formula & case & method & lowest Wiberg bond order from Mn to the ligand's ring N & highest Wiberg bond order from Mn to the ligand's ring N & smallest Wiberg bond order among the Mn–OH2 bonds & WBI_max(Mn–OH₂) \\
\hline
[Mn(C₂H₃N₃)₂(H₂O)₄]2+ in water & octahedral, sextet, ligand bound by 2 ring N, protonated at ring N ×2; ligand, in any protonation state: 1,2,4-triazole & ωB97M-V/SMD//B3LYP-D4 with no outer waters & 0.18 & 0.19 & 0.14 & 0.15 \\